Simulation summary

| Formula | Case | Functional | Remark | Result |
|---|---|---|---|---|
| Al on Ga's site with added F near the interface of amorphous Al2O3 on amorphous InGaZnO4 | 0.4 Å into the amorphous InGaZnO4 from interface 1 | HISS | one site in one model; a metastable level in HSE06; the glass itself may hold the carrier; includes a wider rearrangement of the stack; involves a charge at which the stack's own anions bond to each other; the same calculation in HSE06 missed its lab check | Fermi level above the amorphous InGaZnO₄ VBM at which charge states +2 and +1 have equal formation energy 2.92 eV |
| an O vacancy with added H near the interface of amorphous SiO2 on amorphous InGaZnO4 | 3.1 Å into the amorphous InGaZnO4 from interface 2 | TASK | one site in one model; a metastable level in HSE06; the glass itself may hold the carrier; the passivant doesn't stay bonded at the defect; an unsure charge correction; its depth differs with its charge; the same calculation in HSE06 missed its lab check | Fermi level above the amorphous InGaZnO₄ VBM at which charge states +3 and +2 have equal formation energy 2.02 eV |